Crystal & Symmetry & System & Method & Density of states within about 0.4 eV of the Fermi level [states/eV per atom] \\
\hline
Ti$_{5}$VC$_{3}$N$_{3}$ & Pm, monoclinic & neutral vacancy on the titanium sublattice (v$_{\mathrm{Ti}}$) (next to 1 C and 5 N), supercell size: 24 atoms & GGA-PBEsol & 0.290 \\
CaScSb & P4/nmm, tetragonal & - & WC & 1.028 \\